Calculated properties

the gas-phase ion-pair formation e⁻ + SeMe(NHtBu) → Se(NHtBu)⁺ + CH3⁻ + e⁻
functional: B2GP-PLYP-D3(BJ)//ωB97X-D3(BJ)
remark: not checked against measurements
thermochemical threshold energy at 0 K: 9.88 eV

gas-phase dissociative ionization e⁻ + Y(NH2)(NMe2)2 → Y(NMe2)2 + NH2⁺ + 2 e⁻
functional: PBE0-D3(BJ)//ωB97X-D3(BJ)
remark: not checked against measurements
thermochemical threshold energy at 0 K: 15.08 eV

the gas-phase ion-pair formation e⁻ + GaH(NMe2) → GaH⁻ + NMe2⁺ (rearranged) + e⁻
functional: ωB97M-V//ωB97X-D3(BJ)
remark: not checked against measurements
thermochemical threshold energy at 0 K: 7.24 eV

gas-phase dissociative electron attachment e⁻ + La(OEt)3 → La(OEt)2 + OEt⁻
functional: r²SCAN-D4//ωB97X-D3(BJ)
remark: not checked against measurements
thermochemical threshold energy at 0 K: 2.84 eV

gas-phase ion-pair formation e⁻ + TiF(NMe2) → TiF⁻ + NMe2⁺ (rearranged) + e⁻
functional: ωB97M-V//ωB97X-D3(BJ)
remark: not checked against measurements
thermochemical threshold energy at 0 K: 8.24 eV

gas-phase dissociative electron attachment e⁻ + MoO2H(iPr-amd) → Mo(O)H(iPr-amd) + O⁻, iPr-amd: N,N'-diisopropylacetamidinato
functional: B2GP-PLYP-D3(BJ)//ωB97X-D3(BJ)
remark: not checked against measurements; a ground state's spin is unsure
thermochemical threshold energy at 0 K: 5.28 eV

the gas-phase ion-pair formation e⁻ + WOCl4(thf) → WOCl4⁻ + THF⁺ + e⁻, thf: tetrahydrofuran
functional: ωB97M-V//ωB97X-D3(BJ)
remark: not checked against measurements
thermochemical threshold energy at 0 K: 6.30 eV

gas-phase dissociative electron attachment e⁻ + GeMe3(dmp) → GeMe2(dmp) + CH3⁻, dmp: 3-dimethylaminopropyl
functional: ωB97M-V//ωB97X-D3(BJ)
remark: not checked against measurements
thermochemical threshold energy at 0 K: 3.35 eV

gas-phase dissociative electron attachment e⁻ + ZrPh(OMe)3 → Zr(OMe)3 + Ph⁻
functional: PBE0-D3(BJ)//ωB97X-D3(BJ)
remark: not checked against measurements
thermochemical threshold energy at 0 K: 2.48 eV

neutral loss of CO on electron ionization of gaseous Cr(C2H4)(CO)5 (products: Cr(C2H4)(CO)4⁺ + CO + 2 e⁻)
functional: PBE0-D3(BJ)//ωB97X-D3(BJ)
remark: not checked against measurements; the double hybrid and the other functionals disagree; a ground state's spin is unsure
thermochemical threshold energy at 0 K: 8.94 eV

gas-phase dissociative electron attachment e⁻ + InF3(SMe2) → InF2(SMe2) + F⁻
functional: CCSD(T)//ωB97X-D3(BJ)
remark: not checked against measurements
thermochemical threshold energy at 0 K: 1.45 eV

gas-phase dissociative ionization e⁻ + MoF5(hmds) → MoF4(hmds)⁺ + F + 2 e⁻, hmds: bis(trimethylsilyl)amido
functional: r²SCAN-D4//ωB97X-D3(BJ)
remark: not checked against measurements
thermochemical threshold energy at 0 K: 11.01 eV